Si₂CGe [No. 186], B replacing C, 1 of 8 replaced by PET-OMAD-S (machine-learned potential) => substitution energy E_sub -0.97 eV
ZrVF6 [I4/mmm], Mo substituting for V, 1 in 4 by DFT-r2SCAN (remark: doubtful: it includes the strain energy of another functional's geometry) => substitution energy E_sub 4.74 eV
cubic Laves phase LaRu₂, Pt replacing Ru, 1 of 16 replaced by DFT-PBE => substitution energy E_sub -1.77 eV
InAlSb₂ [No. 115], Te replacing Sb, 1 of 16 replaced by DFT-r2SCAN => substitution energy E_sub 0.52 eV